Computed values

* 4H-silicon carbide, Sn_Si center, 4H, Si h-site, charge state 0, defect density 1e20 cm-3, isotropic average: r2SCAN + T-matrix and Boltzmann transport (remark: this method missed its lab check) κph at room temperature for a 20 nm phonon-boundary scattering length 25.8 W/m-K, κph at room temperature for a 100 nm phonon-boundary scattering length 54.9 W/m-K, κph at room temperature for a 1000 nm phonon-boundary scattering length 88.6 W/m-K
* Mo(CO)₆ on OH/H-terminated Si(100)-(2×1), one of each per dimer, with the OH groups all on one side of the dimer row, associative (non-dissociative) adsorption at 0.85 nm⁻²: RPA+rSE@PBEsol//r2SCAN+rVV10 (remark: not checked against measurements) adsorption energy E_ads (negative = exothermic) -0.49 eV